Simulation summary

At the r2SCAN+U level, Na₂UF₆ (No. 147) shows a bulk modulus B_0 of 63 GPa. At the PBEsol, with the gap widened to HSE06's level, YAgS₂ (No. 156) (carriers: holes) shows an ion-clamped dielectric constant (E_g increased to the HSE06 value) of 6.0 and a static dielectric constant with the band gap corrected to the HSE06 value of 15.2. According to r2SCAN+rVV10, a RbAuH₃(301) slab (No. 139) has a surface energy γ of 0.3 J m-2. According to r2SCAN, rhombohedral BaBiO₃ has a density ρ of 7.90 g/cm^3 and a cohesive energy of 4.56 eV per atom. Measurements on BaBiO3 (orthorhombic) find a density of 7.88 g/cm³.